First-principles data

Q: What does r2SCAN+rVV10 give for a short-circuited metal-insulator-metal stack (metal: Al(111), insulator: wurtzite Al$_{0.67}$Sc$_{0.33}$N(0001)) (8 cation planes thick, ordered alloy with zigzag chains of the rarer cation, fcc Al strained to fit the film, abrupt single-domain model, with 1 N added for each outermost cation at its top interface, polarized away from the top interface) (remark: not checked against measurements)?
A: The mean out-of-plane polar cation-anion offset in the bulk is 0.50 Å.